DFT results

* bare amorphous Al2O3, surface Al atom (bonded to 3 O, and to C of the adsorbate; 0.1 Å below the adsorbate-free surface's top heavy atom) beside reacted ZnEt2 (split into C2H5Zn (on O) and C2H5 (on Al)), coverage 0.90 per nm²: PBEsol ΔSCF on r²SCAN+rVV10 geometries (remark: its lab check passed, but had no case like this; one small patch, and a learned potential made the glass; other products may be lower) binding energy offset of the aluminum 2p3/2 photoemission peak from the substrate's own peak -0.83 eV
* bare AlN(10-10), surface Al atom (bonded to 3 N, and to N of the adsorbate; level with the adsorbate-free surface's top heavy atom) beside intact adsorbed SiH3(NiPr2), coverage 1.08 per nm²: r²SCAN ΔSCF on r²SCAN+rVV10 geometries (remark: its lab check passed, but had no case like this; at best metastable, as a reacted form is lower) binding energy offset of the aluminum 2p3/2 photoemission peak from the substrate's own peak 0.54 eV, initial-state contribution to the Al 2p3/2 core-level shift relative to the substrate peak 0.51 eV, final-state contribution to the Al 2p3/2 core-level shift relative to the substrate peak 0.03 eV